First-principles data

Q: What does PBEsol+D3 give for the (11-20) surface of InGaS3 (R3c) (6.4 Å film)?
A: The conduction band minimum below the vacuum level is 4.95 eV.

Task: estimate the LDA result for the (11-20) face of C<sub>2</sub>SiTi (R3m) (thickness t = 6.3 Å).
Answer: conduction band minimum below the vacuum level 3.53 eV

Task: estimate the HSE06 result for a free-standing 2D crystal of rhombohedral Br<sub>3</sub>Cr (1L).
Answer: conduction band minimum below the vacuum level 4.50 eV

Measurements on MoO3 (Pnma) find an electron affinity of 6.4 eV.
Q: What does vdW-DF2 give for a free-standing 2D crystal of MoO<sub>3</sub>-II (P2<sub>1</sub>/m) (1L)?
A: The conduction band minimum below the vacuum level is 7.05 eV.

Q: What does HSE06@PBE give for a free-standing 2D crystal of MoS<sub>4</sub>W (Pmmn) (1L)?
A: The conduction band minimum below the vacuum level is 3.61 eV.

Q: What does HSE06 give for a sheet of 3R-WS2 (R3m) (2 layers) (remark: doubtful)?
A: The conduction band minimum below the vacuum level is 3.65 eV.

Task: estimate the revPBE+D3(BJ) result for the (11-20) face of As<sub>2</sub>GaIn<sub>2</sub>Sb (P3m1) (thickness t = 6.6 Å).
Answer: conduction band minimum below the vacuum level 4.28 eV

Q: What does PBEsol give for the (010) surface of Ba2LaTaO6 (C2/m) (6.1 Å film)?
A: The conduction band minimum below the vacuum level is 2.30 eV.

Task: estimate the PBE0@PBE result for the (0 1 0) face of GeSi<sub>5</sub> (Imm2) (H-terminated 17.4 Å slab).
Answer: conduction band minimum below the vacuum level 3.18 eV

Q: What does LDA give for a (110) film of GaAs (about 8 Å thick, with P for the outermost As)?
A: The conduction band minimum below the vacuum level is 4.27 eV.

Task: estimate the PBE result for the (0 0 1) face of O<sub>4</sub>TiZr (P2<sub>1</sub>) (thickness t = 10.3 Å).
Answer: conduction band minimum below the vacuum level 1.65 eV

Q: What does TPSS give for the (11-20) surface of Al5P3As2 (R3m) (7.9 Å film)?
A: The conduction band minimum below the vacuum level is 4.34 eV.

Task: estimate the PBE result for a sheet of HfSe2 (P63/mmc) (1 layer).
Answer: conduction band minimum below the vacuum level 5.47 eV

Q: What does LAK give for the (11-20) face of RbS<sub>2</sub>Y (R-3m) (thickness t = 6.1 Å)?
A: The conduction band minimum below the vacuum level is 2.13 eV.

Task: estimate the PBEsol result for a free-standing 2D crystal of GeSe<sub>2</sub>Sn (remark: doubtful).
Answer: conduction band minimum below the vacuum level 3.75 eV

Q: What does r2SCAN+D3(BJ) give for a free-standing 2D crystal of In<sub>2</sub>SeTe (R3m) (1L) (remark: doubtful)?
A: The conduction band minimum below the vacuum level is 4.32 eV.